* HfTi7N8O4 in Imm2: DFT (r2SCAN) calculated min. direct gap 1.043 eV
* Sn2SSe3, 2D sheet: rSCAN calculated min. direct gap 1.280 eV
* Ga2Al4P5As in P3m1: DD-RSH-CAM calculated min. direct gap 2.648 eV, median ħω of optical transitions 5.615 eV
* SnZnSe2 in P3m1: DFT (LDA) calculated min. direct gap 0.262 eV
* Ag2Cu2TiS4 in I-42m: hybrid DFT (HSE06) calculated min. direct gap 2.845 eV
* BNH2 in P43212, at 2 GPa: HISS calculated min. direct gap 7.158 eV, harmonic average of the effective mass of holes over crystal directions 5.792 m₀
* Sn3Pb3S2Te4 in Pm, -1% strain applied along the [100] axis: DFT (LDA) (remark: doubtful: the gap is so narrow that the bands may be crossed or inverted) calculated min. direct gap 0.060 eV
* C6Cl4Se6Ru2 in C2/m, at 2 gigapascals: DD-RSH-CAM calculated min. direct gap 2.757 eV
* Y2C3N6 in C2/m, +1.2% biaxial strain parallel to (001): DFT (PBEsol) calculated min. direct gap 2.574 eV
* CH8N4O4Te in P-1: RS-DDH calculated min. direct gap 6.212 eV
* GaSeS in P-1: r2SCAN+D3(BJ) calculated min. direct gap 1.244 eV
* InCl in Fm-3m: DFT (PBEsol) calculated min. direct gap 1.042 eV
* Sn2HfPbO6 in R3: HSE12 calculated min. direct gap 2.143 eV
* Ca2CdH6 in I4/mmm: hybrid DFT (HSE06) calculated min. direct gap 2.417 eV
* H6SeSBr2 in R3m, -1% biaxial strain in the (0001) plane: HSE06+D3 calculated min. direct gap 5.604 eV, harmonic average of the effective mass of holes over crystal directions 0.786 m₀
* CaBPO5 in P3121: hybrid DFT (HSE06) calculated min. direct gap 7.401 eV
* NaBrF2 in R-3m, -3.6% biaxial strain in the (0001) plane, other dimensions held: WC calculated min. direct gap 1.233 eV
* CH3N3O2S in P-1, at 1 gigapascals: RS-DDH calculated min. direct gap 7.570 eV
* C8H7BrSe2 in P-1: DFT (LDA) calculated min. direct gap 0.852 eV
* Ruddlesden-Popper Ba2ZrO4 in I4/mmm, shear strain of +1.5% between the [001] and [100] directions: vdW-DF2 calculated min. direct gap 3.325 eV
* Hf3TiO8 in I-42m: HISS+SOC calculated min. direct gap 6.285 eV
* Ca4ZnTe4S in Immm: GW (G0W0@r2SCAN) calculated min. direct gap 2.464 eV
* ScGeNO2 in Imma: r2SCAN+rVV10 calculated min. direct gap 1.531 eV
* Nb2SbO7F in Cmmm: hybrid DFT (HSE06) calculated min. direct gap 3.801 eV, harmonic average of the effective mass of holes over crystal directions 2.059 m₀